Simulation summary

ωB97X-D3(BJ) run on transition structure for gas-phase O-atom transfer, RuH₂(PF₃)₃ + N₂O → RuH₂(O)(PF₃)₃ + N₂, singlet pathway finished: breaking N–O bond length = 1.66 Å, Mayer bond order of the scissile nitrogen–oxygen bond = 0.49, Ru-O distance (forming bond) = 2.00 Å, Ru–O Mayer bond order (forming bond) = 0.77